First-principles data

MgZnSSe in Pmm2, orthorhombic, under biaxial strain of +2.4% in the (010) plane by DFT (PBEsol) → distance from Se to its farthest first-shell neighbor 2.572 Å, relative change in the (010) interplanar spacing -1.884 %